r²SCAN predicts that Ba₂Pt₅Ag₅ (Pmmm) has an Im ε_inter at ħω = 0.5 eV of 15, an Im ε_inter at ħω = 0.75 eV of 9.6, an Im ε_inter at ħω = 1 eV of 11, an Im ε_inter at ħω = 1.25 eV of 19, an Im ε_inter at ħω = 1.5 eV of 24 and an Im ε_inter at ħω = 2 eV of 23.
r²SCAN gives YAuAl (P6̄2m) an Im ε_inter at ħω = 0.5 eV of 15, an Im ε_inter at ħω = 0.75 eV of 21, an Im ε_inter at ħω = 1 eV of 30, an Im ε_inter at ħω = 1.25 eV of 33, an Im ε_inter at ħω = 1.5 eV of 29 and an Im ε_inter at ħω = 2 eV of 18.
r²SCAN gives Sc2Pt2Al3Si (Cm) an Im ε_inter at ħω = 0.5 eV of 27, an Im ε_inter at ħω = 0.75 eV of 23, an Im ε_inter at ħω = 1 eV of 23, an Im ε_inter at ħω = 1.25 eV of 26, an Im ε_inter at ħω = 1.5 eV of 30 and an Im ε_inter at ħω = 2 eV of 21.
r²SCAN predicts that FeIrPt₂ (Cmmm) has an Im ε_inter at ħω = 3 eV of 15 and an Im ε_inter at ħω = 5 eV of 6.7.